First-principles data

With r²SCAN, we obtain for PtInSn (F-43m) a DOS at the Fermi level (SOC included) of 0.29 per eV per atom.